Computed values

mBEEF run on NiAs-type AlP in P63/mmc, substitutional Ti on the Al site (TiAl), 1 in 18 finished: density of states within about 0.4 eV of the Fermi level = 0.133 states/eV per atom
HSE run on CuIn2NiPd in P3m1, substitutional Ag on the Pd site (AgPd) (next to 4 Cu, 4 In and 3 Ni), 16.7% Ag finished: density of states within about 0.4 eV of the Fermi level = 0.360 states/eV per atom